Compound & Symmetry & System & Functional & Remark & m$_{e}$* [m_0] \\
\hline
RbAgC$_{2}$ & P4$_{2}$/mmc, tetragonal & - & r2SCAN & - & 0.41 \\
ZnInGaSe$_{3}$Te & P1, triclinic & under uniaxial strain of -2.4% in the [100] direction & r2SCAN & - & 0.16 \\
ZrS$_{3}$ & P2$_{1}$/m, monoclinic & under uniaxial strain of -2.25% in the [001] direction & r²SCAN+D3(BJ) & doubtful: two programs disagree under rev-vdW-DF2 & 0.82 \\
Ba2Li2HfS5 & C2/m & - & PBEsol & - & 0.43 \\
chalcopyrite AgGaS$_{2}$ & - & biaxial ε$_{∥}$ = +3.6%, (100) plane & HSE06 & - & 0.19 \\
Rb$_{2}$SiH$_{6}$ & Fm$\bar{3}$m, cubic & - & PBEsol & - & 0.43 \\
CClN & I4mm, tetragonal & - & BLYP+D3 & doubtful: it relaxed to a cell whose proportions differ from the given one's by over 8% & 1.29 \\
C$_{12}$H$_{6}$N$_{2}$O$_{2}$S$_{2}$ & P2$_{1}$/c, monoclinic & under 4 GPa & HSE06+D3(BJ) & doubtful & 1.67 \\
C$_{20}$H$_{17}$ClN$_{2}$O$_{4}$ & P1, triclinic & - & r²SCAN+D3(BJ) & doubtful & 5.44 \\
Li2TlAsI6 & R-3 & - & HSE06 & - & 0.52 \\
CaZnAsI & R$\bar{3}$m, rhombohedral & - & r²SCAN+D4 & - & 0.15 \\
CsAlAsH & P3m1 & +2.4% biaxial strain in the (0001) plane & r2SCAN & - & 0.19 \\